Simulation summary

## TiTa2NbC4 [R3m], neutral Ti-on-Ta antisite (site 2 of 2), 32-atom cell
DFT-PBEsol results
D(E) averaged from about 0.4 eV below to about 0.4 eV above EF: 0.325 states/eV per atom

## (010) Br₄HgTi₂ surface [C2/m], t_film = 5.2 Å
MS0 results
valence band maximum below the vacuum level: 4.10 eV

## Al₆Cu₂NiPt [Cm], manganese-for-platinum substitution, sublattice concentration 1/4
DFT-r2SCAN results
ΔE_sub: 2.55 eV

## AlB2-type yttrium diboride [P6/mmm], tungsten-for-yttrium substitution, sublattice concentration 1/18
DFT-HSE06 results
remark: doubtful: it includes the strain energy of another functional's geometry
ΔE_sub: 0.53 eV

## GeNa₂S₃ [P2₁/c]
MACE-MPA-0+D3(BJ) (machine-learned potential) results
ΔEf: -0.96 eV/atom

## FrLiPo₂Zn [I-4m2], sulfur-for-polonium substitution, sublattice concentration 1/10
DFT-HSE06 results
ΔE_sub: -0.71 eV

## (001) SiTaV surface [Pnma], t_film = 15.7 Å
DFT (LDA) results
work function Φ: 4.35 eV

## alpha-dimagnesium tricarbide, iron-for-magnesium substitution, sublattice concentration 1/16
DFT-HSE06 results
calculated largest energy gap near the Fermi level: 2.046 eV
calculated occupied-unoccupied gap: 2.046 eV
total spin magnetic moment of the cell: 4 μB
max. atomic spin moment ms: 3.431 μB

## AuLa₅Sn₂ [Pbam]
OFR2 results
D(E) averaged from about 0.4 eV below to about 0.4 eV above EF: 0.985 states/eV per atom

## Ge₂SeTe [R3m], bromine-for-tellurium substitution, sublattice concentration 1/7
DFT-r2SCAN results
lattice constant a: 4.112 angstrom
lattice parameter c: 20.79 angstrom
average nearest-neighbor distance at the 6-coordinate dopant site: 3.128 angstrom
change in average atomic volume: -1.279 %

## BC₃Sc₃, (110) film, roughly 12 angstroms thick, using the ordered phase's crystallographic axes, outermost scandium atoms replaced by magnesium
HSEsol+SOC results
D(E) averaged from about 0.2 eV below to about 0.2 eV above EF: 0.264 states/eV per atom

## (0001) PtRu₆ surface [R-3m], t_film = 15.4 Å
SevenNet-l3i5 (machine-learned potential) results
surface formation energy: 2.63 J m-2

## Cu₃MnPd₄ [P4/mmm], silver-for-copper substitution (site 2 of 3), sublattice concentration 1/12
N12 results
remark: not the ground state
D(E) averaged from about 0.4 eV below to about 0.4 eV above EF: 0.392 states/eV per atom
spin polarization near EF: 2.75 %
total spin magnetic moment of the cell: 18.29 μB
max. atomic spin moment ms: 3.833 μB

## Ti4WIn3 [P4/mmm], neutral In vacancy (13-fold site), 32-atom cell
DFT-r2SCAN results
average outward movement of the atoms coordinating the defect site: -0.073 angstrom
max. displacement of host atoms: 0.148 angstrom

## (001) Hf₂N₂Ti surface [C2/m], t_film = 5.6 Å
DFT-r2SCAN results
D(E) averaged from about 0.2 eV below to about 0.2 eV above EF: 0.681 states/eV per atom

## (11-20) CHf₂N₂V surface [P3m1], t_film = 6.3 Å
MACE-MPA-0 (machine-learned potential) results
surface formation energy: 2.35 J m-2

## (110) In₂Ir₃V surface [P4/mmm], t_film = 4.1 Å
DFT (LDA) results
remark: doubtful: it includes the strain energy of another functional's geometry
surface formation energy: 2.15 J m-2

## MgScNi [P31m], Cu substituting for Ni (9-fold site), 1 in 9
r2SCAN+rVV10 results
D(E) averaged from about 0.4 eV below to about 0.4 eV above EF: 0.793 states/eV per atom

## ScPt2In [P4/mmm], (110) surface, 12.1 Å film
r2SCAN+SOC results
remark: doubtful
D(E) averaged from about 0.2 eV below to about 0.2 eV above EF: 0.421 states/eV per atom

## Al₃InN₄ [Amm2], neutral aluminum-on-indium antisite defect, 32-atom host supercell
DFT-HSE06 results
calculated largest energy gap near the Fermi level: 3.520 eV
calculated occupied-unoccupied gap: 3.520 eV

## BaFeIO₆ [P312]
PET-OMat-S+D3(BJ) (machine-learned potential) results
remark: not the ground state; without LO-TO splitting
maximum zone-center phonon frequency (no LO-TO splitting): 663 cm-1

## (010) AgInMg₂S₄ surface [Cm], t_film = 8.1 Å
AM05 results
electron affinity: 3.91 eV

## Zr2AlSi2, (100) film, about 8 Å thick (on the ordered crystal's own axes), with Sn for the outermost Al
DFT-PBEsol results
D(E) averaged from about 0.2 eV below to about 0.2 eV above EF: 0.442 states/eV per atom

## BaNb₂O₈Sn [C2/m]
r2SCAN+rVV10 results
V/N: 16.6 Å^3/atom

## Cd₂HgS₄Zn [P-4m2], nitrogen-for-sulfur substitution (next to 2 Cd and 2 Hg), sublattice concentration 1/16
DFT-r2SCAN results
lattice constant a: 4.006 angstrom
lattice parameter c: 11.64 angstrom
average nearest-neighbor distance at the 4-coordinate dopant site: 2.188 angstrom
change in average atomic volume: -2.913 %

## Nb2W2O11 [R-3m], sheet, 2 layers
DFT (LDA) results
calculated band gap: 2.29 eV

## Cu₂O₈Ti₃ [C2/m], neutral lithium interstitial, pure-element reservoirs, 26-atom supercell
r2SCAN+D3(BJ) results
remark: not the ground state; doubtful: it includes the strain energy of another functional's geometry
formation energy E_f: -3.10 eV

## Mo2C [Pnnm], neutral O interstitial, 24-atom cell, Mo-rich
DFT (LDA) results
remark: doubtful: it includes the strain energy of another functional's geometry
formation energy E_f: -1.15 eV

## Ag₄Ge₂Hg₂PS₇ [C2], dopant pair: middle
DFT-PBEsol results
pair interaction energy E_int (negative values indicate attraction): 0.018 eV

## (11-20) PbSSeSn surface [R3m], t_film = 4.2 Å
MACE-MPA-0 (machine-learned potential) results
remark: doubtful: the cells may differ in a second way, such as a distortion that only some of them made, so their differences needn't come from the stated change
surface formation energy: 0.12 J m-2

## Ti8N4O [P-4m2], C substituting for N (site 2 of 3), 1 in 8
DFT-r2SCAN results
lattice constant a: 4.199 angstrom
lattice parameter c: 8.540 angstrom
average nearest-neighbor distance at the 6-coordinate dopant site: 2.119 angstrom
change in average atomic volume: 0.657 %

## (010) MgS₂Zn surface [Pmc2₁], t_film = 20.3 Å
r2SCAN+D3(BJ) results
electron affinity: 3.12 eV